DFT results

With r²SCAN, we obtain for Sc$_{2}$ZnSnN$_{4}$ in #6 (remark: doubtful) a hole effective mass (harmonic mean over directions) of 1.648 m0.

Calculations on K$_{2}$CdSiS$_{4}$ in #5 with SG4 yield a hole effective mass (harmonic mean over directions) of 2.407 m0.

With r2SCAN+D3(BJ), we obtain for MgCd$_{2}$HgSe$_{4}$ in #38 a hole effective mass (harmonic mean over directions) of 0.231 m0.

With PBEsol+U, we obtain for LaLuCu2O2Te2 in P4mm a hole effective mass (harmonic mean over directions) of 0.331 m0, an isotropic shear modulus μ (Hill approximation) of 29.29 GPa, a polycrystalline Young's modulus (Hill) of 78.20 GPa, an elastic stiffness constant C$_{11}$ of 159.2 GPa and an elastic stiffness constant C$_{12}$ of 44.62 GPa.

Calculations on Rb$_{2}$Ag$_{2}$SeTe in #187 with r²SCAN (remark: doubtful: the gap is so narrow that the bands may be inverted) yield a hole effective mass (harmonic mean over directions) of 0.170 m0.

With AK13, we obtain for SnGe$_{4}$O$_{9}$ in #5 a hole effective mass (harmonic mean over directions) of 3.780 m0.

Calculations on Zn$_{3}$CdC$_{4}$N$_{8}$ in #166 with r²SCAN yield a hole effective mass (harmonic mean over directions) of 0.759 m0 and a mixing energy relative to CdCN$_{2}$ and ZnCN$_{2}$ in the R$\bar{3}$m structure of 15.96 meV atom⁻¹.

With mTASK, we obtain for CuBiO$_{4}$ in #82 (remark: doubtful) a hole effective mass (harmonic mean over directions) of 3.937 m0.